formula	system	functional	remark	infrared intensity (per cell, field normal to the surface) [km/mol]
clean Mo(110)	band of the rock of CH3 bonded to N (2 modes per cell) at the reacting site after the step NMe2* → NMe* + CH3* (earlier: NMe2 is adsorbed alone), supercell cross-section 1.1 nm²	rev-vdW-DF2	not checked against measurements; the product may have lower forms	0.0
(101)-oriented alpha-cristobalite SiO2 with 4.9 Q3 Si-OH surface sites per nm²	band of the torsion of OH bonded to Si (one mode per cell) at the reacting site after the step Zn-O-H* + Hf(NMe2)4 → Zn-O-Hf(NMe2)3* + HNMe2 (earlier: ZnMe2 binds at O-H and loses Me as CH4, then H2O replaces the grafted group's Me with OH, releasing CH4), supercell cross-section 1.6 nm²	r2SCAN+rVV10	not checked against measurements; the product may have lower forms	17
bare silicon (001) surface with a 2×1 reconstruction	band of the Si-Si stretch of SiH bonded to two Cl and Si (mixed with the symmetric Si-Cl stretch of Cl bonded to Si; motion of the slab's own bonds; one mode per cell) at the reacting site after the step SiH2Cl2(g) → SiHCl2* + H* (at the two atoms of one dimer (bare Si and bare Si)), supercell cross-section 2.4 nm²	DFT-PBEsol	not checked against measurements; the product may have lower forms	5.1
β-Si3N4(0001) with 6.0 NH2 and 6.0 NH per nm²	band of the antisymmetric Si-C stretch of CH3 bonded to Si (mixed with the rock of CH3 bonded to Si; skeletal bend at Si bonded to two C and two N; the higher in wavenumber of 2 such; one mode per cell) at the reacting site after the step N-H* + SiMe2(NMe2)2 → N-SiMe2(NMe2)* + HNMe2, 1.5 nm² cell	r2SCAN+rVV10	not checked against measurements; the product may have lower forms	9.3